Simulation summary

Q: What does r2SCAN+rVV10 give for the reaction B2H6(g) → BH3* + BH3(g) (dissociative adsorption) at two bonded surface atoms (bare Ge and bare Ge) on hydrogen-passivated silicon (110) surface outside the reaction site (slab model with a 1.25 nm² lateral cell)?
A: The length of the newly formed B-Ge bond in the product is 2.11 Å.

Task: estimate the r2SCAN+rVV10 result for the reaction BH3(g) → BH2* + H* (dissociative adsorption) at the two atoms of one dimer (bare Ge and bare Ge) on Ge(001)-(2×1):H surface, apart from the reacting sites (slab model with a 2.56 nm² lateral cell) (remark: other bonds change too).
Answer: length of the newly formed B-Ge bond in the product 2.00 Å and length of the newly formed H-Ge bond in the product 1.55 Å